First-principles data

crystal & symmetry & case & method & remark & result \\
\hline
CuS2C2O6F6 & P-1 & - & r²SCAN+D3(BJ) & - & m_h* (harmonic average over directions) 3.748 m_0; largest single-site spin moment (m_max) 0.756 Bohr magnetons \\
GaAlSeS & P3m1 & - & LDA & - & m_h* (harmonic average over directions) 0.387 m_0; isotropic shear modulus μ (Hill approximation) 18.95 GPa; E_Hill 47.73 GPa; elastic stiffness coefficient c11 109.5 GPa; elastic stiffness coefficient c12 29.10 GPa \\
MgHg2SSe2 & Cmc21 & - & PBEsol & - & m_h* (harmonic average over directions) 0.139 m_0; isotropic shear modulus μ (Hill approximation) 14.59 GPa; E_Hill 40.03 GPa; Poisson's ratio (Hill) 0.372; polycrystalline longitudinal elastic wave velocity v_l 3.346 km s⁻¹ \\
Al3GaC3 & Pm & - & r2SCAN & - & m_h* (harmonic average over directions) 0.627 m_0; median photon energy hν for optical transitions 6.099 eV; ΔH_mix relative to Al4C3 (R-3m) and Ga4C3 (R-3m) 6.217 meV atom⁻¹ \\
Li9SbAs2 & Immm & - & r2SCAN & - & m_h* (harmonic average over directions) 0.345 m_0; highest phonon frequency at q = 0 for the cell used in the calculation 462.0 1/cm; ΔH_mix relative to Li3Sb (Fm-3m) and Li3As (Fm-3m) 8.966 meV atom⁻¹ \\
Cu2ZnSiSe4 & P1 & - & r2SCAN & - & m_h* (harmonic average over directions) 0.356 m_0 \\
Rh2BiPS2 & P2_1 & - & r2SCAN & - & m_h* (harmonic average over directions) 0.507 m_0; median photon energy hν for optical transitions 2.676 eV; ΔH_mix relative to RhBiS (P213) and RhPS (P213) 106.7 meV atom⁻¹ \\
CdBr2 & R-3m & two-dimensional crystal, 3 layers & MVS & doubtful & m_h* (harmonic average over directions) 1.720 m_0 \\
RbTlIn2I2Cl2 & P2/m & - & mBEEF & doubtful & m_h* (harmonic average over directions) 0.466 m_0 \\
La3CuO6 & P2/m & - & r2SCAN & - & m_h* (harmonic average over directions) 2.559 m_0 \\
Hf2S3Se & Pm & two-dimensional crystal, 2 layers & GAM & - & m_h* (harmonic average over directions) 0.247 m_0 \\
In2Ga6AsP3Sb4 & Fmm2 & - & r2SCAN & - & m_h* (harmonic average over directions) 0.077 m_0; ΔH_mix relative to InGa3P2Sb2 (P-4m2) and InGa3As2Sb2 (P-4m2) 0.390 meV atom⁻¹ \\
Ga2Se3 & C2/m & - & r²SCAN+D3(BJ) & doubtful & m_h* (harmonic average over directions) 0.577 m_0 \\
AgBGeO4 & I-4 & - & OFR2 & doubtful & m_h* (harmonic average over directions) 3.156 m_0 \\
CrS2 & R3m & - & r²SCAN+D3(BJ) & - & m_h* (harmonic average over directions) 1.485 m_0 \\
Hf2ZrSnS8 & Pm & - & rev-vdW-DF2 & - & m_h* (harmonic average over directions) 0.681 m_0 \\
BiSbSeTe2 & R3m & two-dimensional crystal, 1 layer & rev-vdW-DF2 & - & m_h* (harmonic average over directions) 0.368 m_0 \\
PbAl2SnO6 & Amm2 & - & r2SCAN & - & m_h* (harmonic average over directions) 1.262 m_0; highest phonon frequency at q = 0 for the cell used in the calculation 807.0 1/cm \\
Ag4Hg2SiGeS6Te2 & Pm & - & r2SCAN & - & m_h* (harmonic average over directions) 0.732 m_0; ΔH_mix relative to Ag2HgGeS3Te (Cm) and Ag2HgSiS3Te (Cm) 0.578 meV atom⁻¹ \\
BaSr4Nb4O15 & P3m1 & - & PBEsol & - & m_h* (harmonic average over directions) 1.423 m_0 \\
YInSe3 & R3c & - & TASK & - & m_h* (harmonic average over directions) 0.599 m_0 \\
AgBiOSe & P4/nmm & - & N12 & doubtful & m_h* (harmonic average over directions) 0.454 m_0 \\
Zr3Pt2Se10 & C2/m & - & r²SCAN+D3(BJ) & - & m_h* (harmonic average over directions) 0.572 m_0 \\
In2Al2PAs3 & P-4m2 & - & PBEsol & - & m_h* (harmonic average over directions) 0.149 m_0 \\
Li12TaBi3O16 & R3m & - & r2SCAN & doubtful & m_h* (harmonic average over directions) 2.757 m_0 \\
Cu2HgGeS2Se2 & Fmm2 & - & r2SCAN & doubtful: the gap is so narrow that the bands may be inverted & m_h* (harmonic average over directions) 0.607 m_0 \\
CsBrF2 & P6_3/mmc & - & r2SCAN & doubtful & m_h* (harmonic average over directions) 3.538 m_0 \\
Sr3MgC8 & Cm & - & r2SCAN & doubtful & m_h* (harmonic average over directions) 7.202 m_0 \\
KNa2P & Fm-3m & - & PBEsol & - & m_h* (harmonic average over directions) 0.311 m_0; isotropic shear modulus μ (Hill approximation) 15.22 GPa; E_Hill 38.05 GPa; elastic stiffness coefficient c11 42.06 GPa; elastic stiffness coefficient c12 17.03 GPa \\
BaVAsO6 & P312 & - & WC & - & m_h* (harmonic average over directions) 1.853 m_0 \\
Sr2Sn2Se3S & Cm & - & AM05 & - & m_h* (harmonic average over directions) 0.142 m_0 \\
Ba3Sr3Ta2N6 & Pm & - & r2SCAN & doubtful & m_h* (harmonic average over directions) 1.565 m_0 \\